Ta3Mo (P4/mmm) (-2.25% biaxial strain in the (001) plane, other dimensions held) was studied in EAM (force field) (remark: without LO-TO splitting), where its highest zone-center phonon equals 217 cm⁻¹. ThFe4Al8 (I4/mmm) was studied in PBEsol (remark: without LO-TO splitting), where its highest zone-center phonon equals 365 cm⁻¹. Within PBEsol, KMgYN2 (No. 115) (at p = 1 GPa) (remark: without LO-TO splitting) is found to have a highest zone-center phonon of 519 cm⁻¹. Within PBEsol, TiN (-1% (001) biaxial strain) (remark: without LO-TO splitting) is found to have a highest zone-center phonon of 567 cm⁻¹.